At the rev-vdW-DF2 level, the reaction Ru(dmbd)(CO)3* → Ru(dmbd)(CO)2* + CO* on Ru(0001) precovered with 7.5 H per nm² (1.59 nm² cell, dmbd: 2,3-dimethylbutadiene) shows a r(Ru···O) of the scissile bond in the transition structure of 3.14 angstrom, an absolute value of the transition-state imaginary frequency, frozen slab of 63 cm^-1, a net Bader charge on the adsorbate in the activated complex of -0.87 e and a ZPE difference between transition state and initial state of -0.04 eV.